First-principles data

| formula | symmetry | method | formation energy [eV per atom] |
|---|---|---|---|
| tetragonal Cu₃Hg₂Al₃Te₈ | P4̄ | r2SCAN | -0.36 |
| rhombohedral RbKSn₂O₃ | R3̄m | r²SCAN+rVV10 | -1.62 |
| defect chalcopyrite MgGa₂Se₄ | - | r2SCAN | -0.94 |
| rhombohedral In₂Ta₃S₆ | R32 | r²SCAN+rVV10 | -1.07 |
| cubic Mg₁₂Zn₃ReTe₁₆ | I4̄3m | r²SCAN+rVV10 | -0.75 |
| tetragonal ZrNbC₂ | I4₁/amd | r2SCAN | -0.82 |
| Ca9In2O12 | P1 | r2SCAN | -2.88 |
| monoclinic PbLaBi₄OSe₈ | Cm | r²SCAN+rVV10 | -0.84 |
| MoRe2As7 | I4/mmm | r²SCAN+rVV10 | -0.21 |
| tetragonal PdCd₁₅Ge₈Si₈P₃₂ | P4̄ | r²SCANh | -0.23 |
| MgGa4GeP6 | C222 | r2SCAN | -0.46 |
| WSi2O6 | C2/c | r²SCAN+U | -2.67 |
| tetragonal Zr₂N | I4₁/amd | r²SCAN+rVV10 | -1.42 |
| rhombohedral ordered K₀.₅Li₀.₅NbO₂ | R3̄m | r2SCAN | -2.44 |
| spinel Zr₃N₄ | - | r2SCAN | -1.77 |
| triclinic LaBN₂ | P1̄ | r2SCAN | -1.56 |
| monoclinic BiVO₅ | C2/c | r2SCAN | -1.61 |
| rhombohedral Ti₆Ru₆OsAl | R3̄m | r2SCAN | -0.86 |
| HgTiO3 | C2/m | r2SCAN | -2.14 |
| cubic Ni₂TiO₄ | Fd3̄m | r²SCAN+U | -2.12 |
| triclinic La₃Bi₅O₁₂ | P1 | r²SCAN+U | -2.31 |
| tetragonal Pt₆SnTe | I4mm | r2SCAN | -0.21 |
| ZnWN2 | R3m | r2SCAN | -0.43 |
| orthorhombic TaSi₄ | C222 | r2SCAN | 0.06 |
| tetragonal NaHfTi₂Ta₄Bi₂ | P4/mmm | r2SCAN | -0.12 |
| tetragonal Nb₂Ni₈TlSb₂ | I4/mmm | r2SCAN | -0.19 |
| orthorhombic Fe₂W₂MoO₁₂ | Pbcn | r²SCANh | -2.07 |
| monoclinic AgIn₁₅Mo₈O₄₈ | Cm | r²SCANh | -1.80 |
| Mg5In2Ga4O8(PO4)4 | C2/m | r2SCAN | -2.44 |
| orthorhombic Ti₃Sn₁₂TeO₃₂ | Fmmm | r²SCANh | -2.04 |
| monoclinic Mo₉O₂₃F₈ | Pc | r²SCAN+U+rVV10 | -2.07 |
| monoclinic SrLaGaZrO₆ | P2₁ | HSEsol | -3.19 |